Simulation summary

According to DFT-PBEsol, the band of the wag of CH2 bonded to two C (mixed with the bend of CH bonded to two C and Ir; C-C stretch of CH2 bonded to two C; the higher in wavenumber of 2 such; one mode per cell) at the reacting site after the step O-H* + Ir(MeCp)(chd) → O-Ir(chd)* + MeCpH (chd = 1,3-cyclohexadiene) on α-cristobalite SiO$_2$(101) with a single-silanol density of 4.9 nm⁻² (1.6 nm² surface cell) (remark: such values missed their lab check in r2SCAN+rVV10; the product may have lower forms) has a wave number (harmonic) of 1304 cm^-1.